| Compound | Space group | System | Theory | Remark | Result | observed |
|---|---|---|---|---|---|---|
| AgCu2Sn | Cmcm, no. 63 | (001) face, 11.0 Å thick film | PBE | - | E_vac − EF 4.4 eV | - |
| ordered Mg0.25Zn0.75O | Cm, no. 8 | (010) face, 8.1 Å thick film | PBEsol | - | CBM depth below vacuum 4.2 eV | - |
| Zr2CS MAX phase | P63/mmc | (11-20) surface, 3.4 Å film | PBE | - | average nearest-neighbor distance 2.265 Å; slab thickness between the outermost nuclei 2.908 Å; minimum distance between any two atoms 2.149 Å | - |
| ordered W0.5Mo0.5Se2 | Pmma, no. 51 | ultrathin sheet, number of layers: 1 | HSE06@PBE | - | CBM depth below vacuum 3.3 eV | - |
| ordered Si0.5Ge0.5 | Cm, no. 8 | neutral Si_Ge (site 1 of 6), supercell of 36 atoms, under silicon-rich conditions | PET-OMat-S (machine-learned potential) | - | formation energy E_f 0.2 eV | - |
| In4N3Br2Cl | Cm, no. 8 | - | SCAN | doubtful: it includes the strain energy of another functional's geometry | ΔH_mix relative to In4N3Cl3 (Cm) and In4N3Br3 (Cm) -0.764 meV/atom | - |
| FeBC | P63mc, no. 186 | - | PBE | - | a-axis length 2.724 Å; c lattice constant 7.521 Å; crystal density 5.406 g cm⁻³; average nearest-neighbor distance 1.750 Å; minimum distance between any two atoms 1.608 Å | - |
| ordered In0.75Al0.25As | Cm, no. 8 | - | LDA | - | calculated energy band gap 0.0 eV | - |
| ordered Mg0.5Zn0.5O | Pmn21, no. 31 | (100) face, 9.9 Å thick film | revPBE | - | CBM depth below vacuum 3.4 eV | - |
| NiAgAl2 | R3m, no. 160 | - | EAM (force field) | doubtful: it relaxed to a cell whose proportions differ from the given one's by over 8% | frequency of the lowest Γ-point optical mode (negative values denote imaginary frequencies) 73.45 cm-1 | - |
| Si3GeSn2 | Imm2, no. 44 | (100) face, 6.2 Å layer with hydrogen surface passivation | HSE06 | - | calculated minimum direct band gap 1.590 eV | - |
| HfZrS2Se2 | - | ultrathin sheet | PBE | - | IP 5.9 eV | - |
| ordered Ge1.5Si1.5N4 | Pm, no. 6 | - | RPBE | doubtful: it includes the strain energy of another functional's geometry | ΔEf -0.4 eV/atom | - |
| Ga3AlO6 | R3 | neutral Al-on-Ga antisite (site 1 of 3), 40-atom cell, from the pure elements | LDA | doubtful: it includes the strain energy of another functional's geometry | formation energy E_f -2.8 eV | - |
| Cr (elemental chromium) | Im-3m, no. 229 | (110) face, 10.1 Å thick film | RPBE | doubtful | E_vac − EF 4.7 eV | Cr (Im-3m): work function = 4.5 eV (in vacuum) |
| cubic strontium titanium trioxide | Pm-3m, no. 221 | - | LDA+U | - | bulk modulus K 200 GPa | bulk modulus = 174.1 GPa (adiabatic) |
| PdAu | P4/nmm, no. 129 | Ga_Pd, on 1 of 16 sublattice sites | PBE | doubtful | substitution energy E_sub -1.7 eV | - |
| InSn | P4/mmm, no. 123 | (110) face, 11.7 Å thick film | PBEsol | - | mean density of states in a window of roughly ±0.2 eV centred on EF 0.520 states/eV per atom | - |
| Ca4In2N | I41/amd, no. 141 | - | PBEsol | - | mean density of states in a window of roughly ±0.4 eV centred on EF 0.309 states/eV per atom | - |
| pyrite-type palladium diselenide | - | (001) face, 12.5 Å thick film | MACE-MPA-0 (machine-learned potential) | - | surface energy σ 0.2 J m⁻² | - |
| TaNi3 | Pmmn, no. 59 | (001) face, 4.5 Å thick film | PBEsol | - | E_vac − EF 4.5 eV | - |
| fcc elemental ruthenium | - | (111) face, 15.2 Å thick film | r²SCAN+rVV10 | - | calculated energy band gap 0.0 eV | bulk Ru (hexagonal, P63/mmc): band gap = 0 eV (a metal, no gap) |
| ordered HgS0.6Se0.4 | R3m, no. 160 | (11-20) face, 8.5 Å thick film | PBEsol | - | IP 5.5 eV | - |
| PdNi2 | I4/mmm, no. 139 | (101) face, 7.7 Å thick film | PBE | - | E_vac − EF 4.7 eV | - |